DFT results

Q: What does DFT-PBEsol give for a neutral O vacancy (site 5 of 10) in Sc4HfTiO10 (Cm) (48-atom cell)?
A: The computed widest gap near the Fermi level is 3.087 eV and the computed gap between filled and empty levels is 0.149 eV.